DFT results

rearranged form of amorphous InGaZnO4 with OH, then modified (added HF: 6.9 per nm²), recoil ejection of GaF2 from the surface, kick along the outward normal to the group GaF2 as a whole, which has 2 Ga-O bonds to the surface and whose Ga lies 1.08 Å below the highest atom, 1.16 nm² cell at 0 K, one trajectory after a recoil of 11.92 eV
functional: r²SCAN molecular dynamics
remark: a learned potential made the glass
GaF2 kinetic energy perpendicular to the surface at 151.3 fs: 0.92 eV